Calculated properties

BiTi4Hf2Sb [P-1, no. 2] | PBEsol | N(E) within ~0.4 eV of E_F 0.777 states/eV per atom | formation energy referenced to the Cmcm phases of HfTi2Sb and HfTi2Bi 4.309 meV/atom
MgScCo4B4 [P4/mmm], neutral B vacancy (site 1 of 2), 40-atom cell | HSE06 | N(E) within ~0.4 eV of E_F 0.236 states/eV per atom
Ni3Cr [P63/mmc, no. 194], neutral Cr vacancy (V(Cr)), 24-atom cell | r²SCAN | N(E) within ~0.4 eV of E_F 1.230 states/eV per atom | spin polarization P close to the Fermi level -37.14 % | total spin magnetic moment of the cell 3.274 μ_B | maximum spin magnetic moment on a single atom 2.663 μ_B
MnFe2MgN [P4/mmm] | r2SCAN+rVV10 | N(E) within ~0.4 eV of E_F 0.494 states/eV per atom | spin polarization P close to the Fermi level -70.64 % | maximum spin magnetic moment on a single atom 3.264 μ_B
Ni5FeMn4 [C2/m, no. 12], neutral Mn vacancy (V(Mn)) (next to 2 Fe, 4 Mn and 8 Ni), 30-atom cell | HISS | N(E) within ~0.4 eV of E_F 0.107 states/eV per atom | spin polarization P close to the Fermi level 96.23 % | total spin magnetic moment of the cell 69 μ_B | maximum spin magnetic moment on a single atom 4.111 μ_B
SnGe7 [C2/m], neutral Ge vacancy (site 5 of 5), 32-atom cell | HISS (remark: doubtful: a label or description may not fit the structure that was computed) | N(E) within ~0.4 eV of E_F 0.130 states/eV per atom
TaZr5Sb2 [C2/c, no. 15] | r2SCAN+SOC | N(E) within ~0.4 eV of E_F 0.761 states/eV per atom
Ga3Cu4Ca2Si [P-4m2, no. 115] | SOGGA | N(E) within ~0.4 eV of E_F 0.408 states/eV per atom
GaPd2U [Pnma, no. 62], Nb substituting for U (Nb(U)), 12.5% Nb | HSE06 | N(E) within ~0.4 eV of E_F 0.422 states/eV per atom | spin polarization P close to the Fermi level 5.58 % | total spin magnetic moment of the cell 15.6 μ_B | maximum spin magnetic moment on a single atom 2.075 μ_B
Y6PSb5 [C2/m, no. 12] | r²SCAN | N(E) within ~0.4 eV of E_F 0.126 states/eV per atom
CoMoP2 [P63/mmc] | r2SCAN+rVV10 | N(E) within ~0.4 eV of E_F 0.382 states/eV per atom
Ta2W5MoN8 [P1] | r²SCAN | N(E) within ~0.4 eV of E_F 0.435 states/eV per atom